First-principles data

[r2SCAN+rVV10] amorphous HfO2 surface with an OH density of 6.7 nm⁻², reaction [C2H5O]* + Ru(EtCp)2 → EtCp* + [C2H5O]Ru(EtCp) (Ru(EtCp)2 = bis(ethylcyclopentadienyl)ruthenium) at a full inhibitor layer of ethanol (bound by EtOH + OH* → C2H5O* + H2O; 5.9 per nm²), less one molecule per cell,, 1.19 nm² cell (remark: not checked against measurements; from a constrained structure, not a true saddle; one patch of a glass that a learned potential made): TS energy relative to separated reactants = 4.58 eV, activation barrier relative to the adsorbed state = 5.48 eV